First-principles data

splitting of surface-bound CH3OH into surface-bound CH3O and H on the ruthenium (0001) surface already carrying 1.3 cyclopentadienyl ligands per square nanometer, 1.59 nm² cell by r2SCAN+rVV10//rev-vdW-DF2 (remark: the same calculation in rev-vdW-DF2 missed its lab check on clean surfaces' barriers; the clean surface's cell may differ in width) → coverage-induced shift of the transition-state energy from its clean-surface value, both relative to the gas phase -0.05 eV
reaction Ir(EtCp)(cod)* → Ir(EtCp)* + cod* on Ir(111) precovered with 0.6 (EtCp) per nm², 1.61 nm² cell, cod: 1,5-cyclooctadiene by r2SCAN+rVV10//rev-vdW-DF2 (remark: the same calculation in rev-vdW-DF2 missed its lab check on clean surfaces' barriers; a lower path, on which other bonds change too, may exist; DFT didn't follow the whole path; it binds differently on the clean surface; the clean surface's value is doubtful) → coverage-induced shift of the transition-state energy from its clean-surface value, both relative to the gas phase 0.49 eV
the reaction CH3CH2I* → CH3CHI* + H* on Rh(111) precovered with 1.9 (MeCp) per nm², 1.57 nm² cell by r2SCAN+rVV10//rev-vdW-DF2 (remark: the same calculation in rev-vdW-DF2 missed its lab check on clean surfaces' barriers; only an estimate, as no saddle converged; the slab's lower magnetic state isn't used; the clean surface's cell may differ in width; the clean surface's value is doubtful; further bonds break past the saddle; the top lies below the separated reactants or products) → coverage-induced shift of the transition-state energy from its clean-surface value, both relative to the gas phase 0.24 eV
reaction MoCp2Cl2* → Mo(cyclo[CCHCHCHCH])CpCl2* + H* on Mo(110) precovered with 24.0 B per nm², 1.75 nm² cell by r2SCAN+rVV10//rev-vdW-DF2 (remark: the same calculation in rev-vdW-DF2 missed its lab check on clean surfaces' barriers; the barrier may be too high, as the path starts above the reactants' lowest state; the search may have missed a lower arrangement of the layer; it binds differently on the clean surface; further bonds break past the saddle) → coverage-induced shift of the transition-state energy from its clean-surface value, both relative to the gas phase 2.31 eV